At the HISS + transition-state theory with r²SCAN prefactors level, a-InGaZnO4 containing one V_O (cooling rate = 270 K/ps) (number of atoms: 168, sample index: 5) (remark: a learned potential made the glass; not checked against measurements; corrected for the glass's own relaxation; a lower path may be missing) shows a log10 D_eff [cm²/s] (T = 100 °C, EF = CBM, trapping at q = 0) of -29.7 and a log10 D_eff [cm²/s] (T = 200 °C, EF = CBM, trapping at q = 0) of -23.9.